At the r2SCAN+rVV10 level, antipolar o-Hf0.5Zr0.5O2 (Pbca) with 3.12% Ba cation substitution compensated by 1.56% vacancies on the O sublattice (on a (111) polar-phase template at -2% epitaxial strain, in its own energetically favored orientation, one Zr16Hf15BaO63 quasirandom configuration) shows an effective coordination number of Ba of 7.2, a mean bond length of Ba of 2.611 Å, an effective coordination number of Hf of 6.7, a mean bond length of Hf of 2.117 Å, an effective coordination number of Zr of 6.7 and a mean bond length of Zr of 2.136 Å.